compound  system  theory  remark  calculated band gap [eV]
HfO2 (monoclinic, P21/c)  polar-phase (111) in-plane lattice, ε∥ = -3%, this phase in its lowest-energy epitaxial orientation  GGA-PBEsol  not checked against measurements; the monoclinic phase is strongly distorted  4.5